Simulation summary

Compound	Symmetry	System	Method	D(E) averaged from about 0.2 eV below to about 0.2 eV above EF [states/eV per atom]	Spin polarization P close to the Fermi level [%]	Largest local magnetic moment (spin contribution) [Bohr magnetons]
FeB	Pnma	(0 0 1) facet, 5.9 Å thick film	GGA-PBEsol	0.609	-51.36	1.894